Calculated properties

| Crystal | Symmetry | System | Functional | Remark | Result | experimental value |
|---|---|---|---|---|---|---|
| beta-LiAl | Fd-3m | at 20 GPa | r²SCAN | doubtful | density of states within about 0.2 eV of the Fermi level 0.121 states/eV per atom | - |
| Li2CuSb | P63/mmc | - | optB88-vdW | - | density of states within about 0.2 eV of the Fermi level 0.070 states/eV per atom | - |
| tetragonal ordered Hf0.75Zr0.25N | No. 123 | - | LDA | - | density of states within about 0.2 eV of the Fermi level 0.289 states/eV per atom | - |
| cubic ZnIn2 | No. 225 | - | PBEsol | - | density of states within about 0.2 eV of the Fermi level 0.361 states/eV per atom; mean Fermi velocity 13.39 10⁵ m/s; shear modulus (Hill average) 13.30 GPa; Young's modulus (Hill average) 36.64 GPa; elastic constant C11 70.82 GPa; elastic constant C12 39.14 GPa | - |
| SrAl4 | I4/mmm | - | r2SCAN+D3(BJ) | - | density of states within about 0.2 eV of the Fermi level 0.221 states/eV per atom | - |
| Rb | Im-3m | at 4 GPa | r²SCAN | - | density of states within about 0.2 eV of the Fermi level 0.894 states/eV per atom; mean Fermi velocity 6.170 10⁵ m/s | - |
| NaNSe3 | R-3c | - | PBE | - | density of states within about 0.2 eV of the Fermi level 0.729 states/eV per atom | - |
| hexagonal Nb2VN3 | No. 187 | - | r²SCAN | - | density of states within about 0.2 eV of the Fermi level 0.107 states/eV per atom | - |
| tetragonal CaCuO2 | No. 123 | under 10 GPa pressure | r²SCAN | - | density of states within about 0.2 eV of the Fermi level 0.167 states/eV per atom; mean Fermi velocity 6.911 10⁵ m/s; Drude plasma energy (mean over directions) 4.522 eV; Drude plasma energy (in the basal plane) 5.518 eV; Drude plasma energy (along c) 0.685 eV; resistivity times mean free path, ρλ (mean over directions) 17.49 10⁻¹⁶ Ω m² | - |
| TiRh3 | Pm-3m | - | LAK | - | density of states within about 0.2 eV of the Fermi level 0.839 states/eV per atom; mean Fermi velocity 4.313 10⁵ m/s | - |
| AuCu3-type YIn3 | Pm-3m | +1.5% biaxial strain in the (001) plane | LDA | - | density of states within about 0.2 eV of the Fermi level 0.441 states/eV per atom; mean Fermi velocity 7.197 10⁵ m/s; energy relative to the unstrained cell 4.523 meV/atom; mean in-plane stress, positive in tension 2.027 GPa | - |
| cubic LiHg | No. 221 | in the LiPb lattice | PBEsol | - | density of states within about 0.2 eV of the Fermi level 0.360 states/eV per atom; mean Fermi velocity 10.70 10⁵ m/s | - |
| CsCl-type ScRu | - | - | PBEsol | - | density of states within about 0.2 eV of the Fermi level 0.904 states/eV per atom; mean Fermi velocity 5.317 10⁵ m/s; Drude plasma energy (mean over directions) 7.562 eV; resistivity times mean free path, ρλ (mean over directions) 6.189 10⁻¹⁶ Ω m² | - |
| L10 NiCu | - | - | LDA | doubtful | density of states within about 0.2 eV of the Fermi level 1.080 states/eV per atom | - |
| L12 ZrIr3 | Pm-3m | +1.5% biaxial strain in the (001) plane | revPBE | - | density of states within about 0.2 eV of the Fermi level 0.732 states/eV per atom; mean Fermi velocity 4.938 10⁵ m/s; energy relative to the unstrained cell 8.622 meV/atom; mean in-plane stress, positive in tension 5.516 GPa | - |
| B2 MgLa | No. 221 | - | WC | - | density of states within about 0.2 eV of the Fermi level 0.986 states/eV per atom; mean Fermi velocity 3.738 10⁵ m/s; Drude plasma energy (mean over directions) 3.822 eV; resistivity times mean free path, ρλ (mean over directions) 14.45 10⁻¹⁶ Ω m² | - |
| trigonal WNb2 | No. 164 | in the WMo2 lattice | LDA | - | density of states within about 0.2 eV of the Fermi level 0.703 states/eV per atom; mean Fermi velocity 6.222 10⁵ m/s | - |
| TaNbN2 | Pmm2 | - | PBE+rVV10L | - | density of states within about 0.2 eV of the Fermi level 0.057 states/eV per atom | - |
| rocksalt TiN | No. 225 | under 6 GPa pressure | PW91 | - | density of states within about 0.2 eV of the Fermi level 0.419 states/eV per atom; mean Fermi velocity 7.058 10⁵ m/s; Drude plasma energy (mean over directions) 7.760 eV; resistivity times mean free path, ρλ (mean over directions) 5.977 10⁻¹⁶ Ω m² | TiN (Fm-3m) at ambient pressure: plasma energy = 7 eV |
| rhombohedral Mg2Ni3B | No. 166 | - | PBEsol | - | density of states within about 0.2 eV of the Fermi level 0.477 states/eV per atom; shear modulus (Hill average) 83.39 GPa; Young's modulus (Hill average) 211.7 GPa; elastic constant C11 286.1 GPa; elastic constant C12 89.87 GPa; elastic constant C13 84.08 GPa | - |
| NbMoAlC | P-6m2 | - | PBE | - | density of states within about 0.2 eV of the Fermi level 0.439 states/eV per atom | - |
| 3R-CaSi2 | No. 166 | +2.4% axial strain in the [1-100] direction | r²SCAN | - | density of states within about 0.2 eV of the Fermi level 0.190 states/eV per atom; mean Fermi velocity 4.185 10⁵ m/s; Drude plasma energy (mean over directions) 2.189 eV; resistivity times mean free path, ρλ (mean over directions) 49.33 10⁻¹⁶ Ω m²; energy relative to the unstrained cell 4.750 meV/atom; uniaxial stress, positive in tension 2.913 GPa | - |
| WC-type TaN | - | under 12 GPa pressure | MS2 | - | density of states within about 0.2 eV of the Fermi level 0.028 states/eV per atom | - |
| rhombohedral Li5Cd2 | No. 166 | - | r²SCAN | - | density of states within about 0.2 eV of the Fermi level 0.412 states/eV per atom | - |